## rhombohedral lanthanum aluminate, Ni(Al) center, lowest formation energy configuration for each q
HSE06 results
remark: not checked against measurements
(0/+1) level relative to the valence band maximum: 1.27 eV

## cubic yttrium oxide, Fe(Y) center, lowest formation energy configuration for each q
r²SCAN results
remark: not checked against measurements
(0/+1) level relative to the valence band maximum: 0.81 eV
pressure coefficient of the (+1/0) charge transition level with respect to the valence band edge: 17 meV/GPa
d[EC − ε(+1/0)]/dP: 10 meV/GPa

## monoclinic HfO2 [P21/c], Ba on Hf's site next to interstitial H, net spin 1 μB at charge 0 and 0 μB at charge -1, in a metastable form at charge -1
HISS results
remark: one charge is never the lowest (negative U); this method missed its lab check
(-1/0) level relative to the valence band maximum: 1.83 eV
(-1/0) level's depth below the conduction band minimum: 4.74 eV

## luzonite AlGa₃As₄, K(Al) center, atomically ordered alloy
HSE06 results
remark: a charge may not be stable
(-2/-1) level relative to the valence band maximum: 0.83 eV
(-2/-1) level's depth below the conduction band minimum: 0.85 eV

## diamond cubic silicon [#227], Pt(Si)-Sb(Si) associate, overall spin moment 1 μB when the defect charge is 0, 0 μB when it is -1
HISS results
remark: the spin is unsure; this method missed its lab check
(-1/0) level relative to the valence band maximum: 1.12 eV
(-1/0) level's depth below the conduction band minimum: 0.30 eV

## HZO (HfZrO₄) [#7], Ta(Hf) center, overall spin moment 0 μB when the defect charge is +1, 1 μB when it is 0
DD-r²SCAN results
(0/+1) level relative to the valence band maximum: 4.99 eV
(0/+1) level's depth below the conduction band minimum: 1.34 eV

## sapphire (alumina), Tc(Al) center, overall spin moment 3 μB when the defect charge is +1, 2 μB when it is 0
r²SCAN results
remark: this method missed its lab check
(0/+1) level relative to the valence band maximum: 3.40 eV
(0/+1) level's depth below the conduction band minimum: 3.75 eV

## cubic Al₃GaP₄ [#215], Fe(Ga) center, atomically ordered alloy
r²SCAN with HSE06 band edges results
remark: less sure for a partly filled d or f shell; this method missed its lab check
(-1/0) level relative to the valence band maximum: 1.38 eV
(-1/0) level's depth below the conduction band minimum: 0.93 eV